Simulation summary

We ran linear response in PBEsol on Ca2GaSn [Amm2] and found that its λ is 0.21.
We ran linear response in PBEsol on CNTi2 [P4/mmm, no. 123] and found that its λ is 0.45.